First-principles data

Task: estimate the r²SCAN result for VMn2B4 [Immm].
Answer: average Bader volume of V 7.9 Å³, average Bader volume of Mn 9.0 Å³ and average Bader volume of B 7.8 Å³

Task: estimate the r²SCAN result for Na4CePu3S8 [R-3m].
Answer: n(Ce 5d) per atom summed over filled states 1.8, n(Ce 4f) per atom summed over filled states 1.2, normalized first moment of the occupied Ce 4f projected density of states about the VBM -0.33 eV, n(Pu 6d) per atom summed over filled states 2.0, n(Pu 5f) per atom summed over filled states 5.3 and normalized first moment of the occupied Pu 5f projected density of states about the VBM -1.09 eV

Q: What does r²SCAN give for Cs2ThU3O12 [R-3m]?
A: The cell volume per atom is 20.1 A^3/atom.

Task: estimate the r²SCAN result for NaNpF6 [Fm-3m].
Answer: hull distance 0.0 meV/atom, E_coh 4.83 eV per atom, volumetric mass density 3.79 g/cm³ and formation enthalpy with spin-orbit coupling -3.513 eV per atom

Task: estimate the r²SCAN result for Au₂La₃Pt [No. 71].
Answer: real permittivity ε′ at 633 nm -22 and optical dielectric constant (imaginary part, 633 nm) 12

Task: estimate the r²SCAN result for Ca8Rh2Zn [Cm].
Answer: EFG V_zz (Rh) -4.44 ×10²¹ V/m², asymmetry parameter of the electric field gradient at Rh 0.18, EFG V_zz (Zn) -1.83 ×10²¹ V/m², asymmetry parameter of the electric field gradient at Zn 0.64, Zn NQCC (absolute value) 5.41 MHz and maximum zinc nuclear quadrupole resonance (NQR) frequency 1.52 MHz

Task: estimate the r²SCAN+U+rVV10 result for Br₉Rb₃V₂ [No. 194].
Answer: electron density-of-states effective mass 0.96 m₀, effective density of states in the conduction band at 300 K 2.3e+19 cm^-3, spacing of the two lowest conduction bands in the spin channel of the CBM 0.00 eV, spin splitting between the conduction band edges 1.14 eV, m_h 3.7 m₀ and m_h* (DOS) 3.9 m₀

Q: What does r²SCAN+rVV10 give for Sr2Mg2Bi3 [C2/m]?
A: The bulk modulus is 36 GPa.